Calculated properties

AuSn$_5$Te$_4$ in I4/mmm was studied in r2SCAN+rVV10, where its permittivity at 633 nm (ε1) equals -17 and its permittivity at 633 nm (ε2) equals 29.

ZnSnTeO6 in P321 was studied in DFT-r2SCAN, where its nearest neighbours (Te–O) equals 1.91 Å, its nearest neighbours (Sn–O) equals 2.04 Å and its nearest neighbours (Zn–O) equals 2.05 Å.

Within r2SCAN+rVV10, K$_2$SrBr$_4$ in Pbam is found to have an energy above hull of 12 meV/atom, a cohesive energy of 3.56 eV/atom and a density of 3.24 g/cm³.

La$_4$FeZn in C2/c was studied in DFT-r2SCAN, where its mean Bader basin volume (La) equals 30.4 Å³, its mean Bader basin volume (Fe) equals 23.6 Å³ and its mean Bader basin volume (Zn) equals 33.7 Å³.

CrV2(PO4)3 in C2/c was studied in r2SCAN+U, where its electrons per atom (filled shells, O 2p) equals 5.0 and its band centre from the valence band top (filled shells, O 2p) equals -4.78 eV.

PdPt$_2$Cu in R$\bar{3}$m was studied in DFT-r2SCAN, where its plasma frequency equals 6.74 eV, its rms Fermi velocity equals 5.20 ×10⁵ m/s, its resistivity times mean free path equals 6.54 ×10⁻¹⁶ Ω m², its lowest plasma frequency equals 4.62 eV, its highest plasma frequency equals 7.58 eV and its resistivity times mean free path along best axis equals 5.33 ×10⁻¹⁶ Ω m².

dipotassium pentasulfide in P2$_1$2$_1$2$_1$ was studied in r2SCAN+rVV10, where its electrons per atom (filled shells, K 3p) equals 6.0, its band centre from the valence band top (filled shells, K 3p) equals -13.44 eV, its electrons per atom (filled shells, S 3p) equals 4.4 and its band centre from the valence band top (filled shells, S 3p) equals -3.17 eV.

Within DFT-r2SCAN, La$_2$YPd$_2$ in P4/mbm is found to have a states at the Fermi level per eV per atom of its element (La 5d) of 1.29, a states at the Fermi level per eV per atom of its element (La 4f) of 0.12, a states at the Fermi level per eV per atom of its element (Y 4d) of 1.14 and a states at the Fermi level per eV per atom of its element (Pd 4d) of 0.12.